Simulation summary

Formula, Space group, Method, Result
Tl2Ga3P3S3, "Pm, #6", DFT-PBEsol, lowest zone-centre optic mode frequency (negative when imaginary) 27.83 cm^-1
ZnGa2SSe3, P1, MS-B86bl, mh* (harmonic average over directions) 0.386 m0
Mg4BiPN6, "Cm, #8", B3LYP, computed band gap 2.90 eV
ScZr2AgCu2Al3, "Amm2, #38", r2SCAN+D3(BJ), mean atomic volume 17.0 Å³ per atom